{"formula": "Hf2ZrS4Se2", "sg": "P3m1, no. 156", "case": "antimony substitutional on selenium (next to 3 Hf), site fraction 1/8", "xc": "HSE06+D3(BJ)", "ΔE_sub [eV]": 2.9}
{"formula": "AuAg4Ga", "sg": "Amm2, no. 38", "case": "germanium substitutional on gallium, site fraction 1/6", "xc": "r2SCAN meta-GGA", "ΔE_sub [eV]": 0.6}